Simulation summary

hexagonal BaRh4Sn6 (P-6m2, #187) was studied in r2SCAN, where its volume equals 20.9 Å³ per atom.

CaNd3O (Pm-3m) was studied in PET-OMat, quasi-harmonic to first order, on a structure that the potential relaxed and DFT didn't, where its mean linear thermal expansion at 300 K by a learned potential equals 17.0 10⁻⁶/K, its mean linear thermal expansion from 300 to 1000 K by a learned potential equals 17.6 10⁻⁶/K, its mean Grüneisen parameter at 300 K by a learned potential equals 1.69, its thermal pressure coefficient at 300 K by a learned potential equals 2.45 MPa/K, its thermal expansion along a at 300 K by a learned potential equals 17.0 10⁻⁶/K and its thermal expansion along b at 300 K by a learned potential equals 17.0 10⁻⁶/K.

Within r2SCAN+rVV10, tetragonal La2MgGe2 (P4/mbm, #127) is found to have a highest plasma frequency of 2.39 eV and a ratio of the highest to the middle plasma frequency of 1.1.

Within r2SCAN, SrClF (Pnma) is found to have a magnetic moment of 0.00 μB per atom.